At the RPBE//r2SCAN+rVV10 level, the reaction Hf(NH2)3* + F* + NH3(g) → Hf(NH2)4* + HF(g) at a top Hf atom (originally bonded to 6 F) on (100) surface of HfF4 (periodic surface cell, 1.52 nm² in area) (remark: not checked against measurements) shows an energy of reaction for ligand uptake of 1.45 eV. According to ωB97M-V//r2SCAN+rVV10, the reaction In* + F* + H2O(g) → In(OH)* + HF(g) at a top In atom (originally bonded to 6 F) on (01-12) surface of InF3 (periodic surface cell, 1.17 nm² in area) (remark: not checked against measurements) has an energy of reaction for ligand uptake of 0.06 eV. At the ωB97M-V//r2SCAN+rVV10 level, the reaction Mn* + Cl* + CH3COOH(g) → Mn(CH3COO)* + HCl(g) at a top Mn atom (originally bonded to 5 Cl) on (10-14) surface of MnCl2 (periodic surface cell, 1.58 nm² in area) (remark: not checked against measurements) shows an energy of reaction for ligand uptake of 0.04 eV. At the RPBE//r2SCAN+rVV10 level, the reaction Sr* + F* + HCOOH(g) → Sr(HCOO)* + HF(g) at a top Sr atom (originally bonded to 7 F) on (111) surface of SrF2 (periodic surface cell, 1.29 nm² in area) (remark: not checked against measurements) shows an energy of reaction for ligand uptake of 0.43 eV. At the RPBE//r2SCAN+rVV10 level, the reaction La(CH3COO)2* + CH3COOH(g) → La(CH3COO)3* + H* (on O) at a top La atom (originally bonded to 6 O) on bare hexagonal La2O3(0001) (1.20 nm² cell) (remark: not checked against measurements; a state may be metastable) shows an energy of reaction for ligand uptake of -1.20 eV. At the ωB97M-V//r2SCAN+rVV10 level, the reaction Zr(PEt3)* + PEt3(g) → Zr(PEt3)2* at a top Zr atom (originally bonded to 6 F; already out on the surface, 6.4 Å from its lattice site) on fluorinated m-ZrO2(-111), F areal density 18.0 × 10¹⁴ cm⁻² (1.33 nm² supercell with the surface rebuilt) (remark: not checked against measurements; a state may be metastable; crowded by its periodic images; the surface has many rebuilt forms, and lower ones may exist; the surface is metastable, as it has a lower form) shows an energy of reaction for ligand uptake of -1.58 eV. At the RPBE//r2SCAN+rVV10 level, the reaction GaCl3* + CO(g) → GaCl3(CO)* at a top Ga atom (originally bonded to 3 O) on bare (010) surface of β-Ga2O3 (periodic surface cell, 1.37 nm² in area) (remark: not checked against measurements; a state may be metastable; the surface is metastable, as it has a lower form) shows an energy of reaction for ligand uptake of 0.47 eV. According to r2SCAN+rVV10, the reaction Ti(Me2amd)* + H(Me2amd)(g) → Ti(Me2amd)2* + H* (on O) (Me2amd = N,N'-dimethylacetamidinate) at a top Ti atom (originally bonded to 5 O) on clean rutile TiO2(110) surface (periodic surface cell, 1.15 nm² in area) (remark: not checked against measurements; a state may be metastable; crowded by its periodic images; sensitive to the slab's thickness) has an energy of reaction for ligand uptake of -0.33 eV. At the RPBE//r2SCAN+rVV10 level, the reaction Fe(CH3)* + F* + Al(CH3)3(g) → Fe(CH3)2* + AlF(CH3)2(g) at a top Fe atom (originally bonded to 5 F) on FeF3(01-12) at its fivefold site (1.33 nm² cell) (remark: not checked against measurements; a state may be metastable; its electronic state is in doubt) shows an energy of reaction for ligand uptake of 0.07 eV. According to HSE06-D3(BJ)//r2SCAN+rVV10, the reaction Cd(OCH3)* + F* + Si(CH3)3(OCH3)(g) → Cd(OCH3)2* + SiF(CH3)3(g) at a top Cd atom (originally bonded to 7 F) on (111) surface of CdF2 (periodic surface cell, 1.50 nm² in area) (remark: not checked against measurements; a state may be metastable) has an energy of reaction for ligand uptake of -0.24 eV. According to rev-vdW-DF2//r2SCAN+rVV10, the reaction Ga(HCOO)* + F* + HCOOH(g) → Ga(HCOO)2* + HF(g) at a top Ga atom (originally bonded to 5 F) on amorphous GaF3 (1.39 nm² cell) (remark: not checked against measurements; one site of one small amorphous model) has an energy of reaction for ligand uptake of -0.21 eV. At the ωB97M-V//r2SCAN+rVV10 level, the reaction Al(tfac)2* + F* + Htfac(g) → Al(tfac)3* + HF(g) (tfac = trifluoroacetylacetonate) at a top Al atom (originally bonded to 6 F) on α-AlF3(01-12) at its sixfold site (1.92 nm² cell) (remark: not checked against measurements; a state may be metastable) shows an energy of reaction for ligand uptake of 1.77 eV. According to rev-vdW-DF2//r2SCAN+rVV10, the reaction PbCl* + F* + SiCl4(g) → PbCl2* + SiFCl3(g) at a top Pb atom (originally bonded to 7 F) on (111) face of β-PbF2 (periodic surface cell, 1.35 nm² in area) (remark: not checked against measurements; may include a rearrangement of the surface) has an energy of reaction for ligand uptake of -0.78 eV. According to RPBE//r2SCAN+rVV10, the reaction Al(acnac)* + F* + Hacnac(g) → Al(acnac)2* + HF(g) (acnac = 4-iminopent-2-en-2-olate) at a top Al atom (originally bonded to 3 F and 3 O) on fluorinated α-Al2O3(0001), with 10.2 F per nm² (in a rebuilt form of the surface, 1.37 nm² cell) (remark: not checked against measurements; the surface has many rebuilt forms, and lower ones may exist) has an energy of reaction for ligand uptake of 0.55 eV. At the RPBE//r2SCAN+rVV10 level, the reaction Zn* + F* + CH4(g) → Zn(CH3)* + HF(g) at a top Zn atom (originally bonded to 5 F) on (101) surface of ZnF2 (periodic surface cell, 1.32 nm² in area) (remark: not checked against measurements) shows an energy of reaction for ligand uptake of 1.83 eV. According to RPBE//r2SCAN+rVV10, the reaction Si(OiPr)* + iPrOH(g) → Si(OiPr)2* + H* (on O) at a top Si atom (originally bonded to 4 O) on amorphous SiO2 with 1.4 free OH per nm² (1.45 nm² cell) (remark: not checked against measurements; a state may be metastable; another Si also takes a fifth neighbour, which the equation doesn't show; one patch of a glass that a learned potential made; the site is in a strained three-membered ring; the surface is metastable, as it has a lower form) has an energy of reaction for ligand uptake of -0.29 eV.